Computed values

MgZn5S3Se3 (space group Cm), P substituting for S (next to 2 Mg and 2 Zn), 11.1% P | GGA-PBEsol (remark: doubtful: the moment doesn't fit the electron count, so bands are partly filled on this k-mesh) | net spin magnetic moment per cell 0.500 μ_B | highest spin moment of any atom 0.146 μ_B